Calculated properties

compound  symmetry  method  avg. NN distance at the N site (4 neighbors) [Å]
As3GaIn5N3  Cm  DFT (r2SCAN)  2.216
Ge2Mg2NSb3  C2  hybrid DFT (HSE06)  2.001